First-principles data

According to r2SCAN, Sr2Au6Ge3 (P-62m, hexagonal) has a calculated fundamental gap including spin–orbit effects of 0.00 eV.
According to r2SCAN, Na2Ti2Bi2O (I4/mmm) has a calculated fundamental gap including spin–orbit effects of 0.00 eV.
At the r2SCAN level, Ca2Pd6Sb (C2/m, monoclinic) shows a calculated fundamental gap including spin–orbit effects of 0.00 eV.
According to r2SCAN, Zr2IrAs (P21/m) has a calculated fundamental gap including spin–orbit effects of 0.00 eV.
At the r2SCAN level, PtAg2Zn (P4/mmm) shows a calculated fundamental gap including spin–orbit effects of 0.00 eV.
At the r2SCAN level, Ni12AgSb3 (P4/mmm, tetragonal) shows a calculated fundamental gap including spin–orbit effects of 0.00 eV.
According to HSE06, FrRb2As (Cmcm, orthorhombic) has a calculated fundamental gap including spin–orbit effects of 0.00 eV.
At the r2SCAN level, YRu2IrB (P4/mmm, tetragonal) shows a calculated fundamental gap including spin–orbit effects of 0.00 eV.
At the HSE06 level, Ca3Au2Bi (P-3m1, trigonal) shows a calculated fundamental gap including spin–orbit effects of 0.00 eV.
At the r²SCAN+rVV10 level, Cs2HgOH (P21/m, monoclinic) shows a calculated fundamental gap including spin–orbit effects of 0.00 eV.
At the r2SCAN level, ScHfAs2 (I41/amd, tetragonal) shows a calculated fundamental gap including spin–orbit effects of 0.00 eV.
According to r2SCAN, LaZrAu2Ga2 (P-6m2, hexagonal) has a calculated fundamental gap including spin–orbit effects of 0.00 eV.
At the HSE06 level, W2MoTe4S2 (P3m1, trigonal) shows a calculated fundamental gap including spin–orbit effects of 0.00 eV.
At the HSE06 level, In2Se3 (I41/amd) shows a calculated fundamental gap including spin–orbit effects of 1.05 eV. In the lab, In2Se3 (phase not stated) shows a band gap of 1.3 eV.
According to HSE06, InTaS2 (P63/mmc, hexagonal) has a calculated fundamental gap including spin–orbit effects of 0.00 eV.
At the HSE06 level, Ca10Al3Ti4Ta3Si10O50 (P-1, triclinic) shows a calculated fundamental gap including spin–orbit effects of 4.62 eV.
At the r2SCAN level, Pd2AgAu5 (Pbam) shows a calculated fundamental gap including spin–orbit effects of 0.00 eV.
At the r²SCAN+rVV10 level, LiYUS4 (Imma) shows a calculated fundamental gap including spin–orbit effects of 0.00 eV.
At the r2SCAN level, Ca3Pt3In (Cmcm) shows a calculated fundamental gap including spin–orbit effects of 0.00 eV.
At the r2SCAN level, RuIr5 (P4/mmm, tetragonal) shows a calculated fundamental gap including spin–orbit effects of 0.00 eV.
At the r2SCAN level, MgSbH (P2/m, monoclinic) shows a calculated fundamental gap including spin–orbit effects of 0.00 eV.
According to r2SCAN, MgRh2Te (P4/mmm, tetragonal) has a calculated fundamental gap including spin–orbit effects of 0.00 eV.
At the r2SCAN level, Rh2AuAl3 (P4/mmm, tetragonal) shows a calculated fundamental gap including spin–orbit effects of 0.00 eV.
According to HSE06, Zn2SnSb3 (Cc, monoclinic) has a calculated fundamental gap including spin–orbit effects of 0.00 eV.